First-principles data

With r²SCAN, we obtain for thorium diselenide (Pnma, No. 62) a lowest optical phonon at the zone centre (negative if imaginary) of 37.77 cm⁻¹. With SevenNet-l3i5 (machine-learned potential), we obtain for Nb2PtCu (P4/mmm, No. 123) a lowest optical phonon at the zone centre (negative if imaginary) of 102.1 cm⁻¹.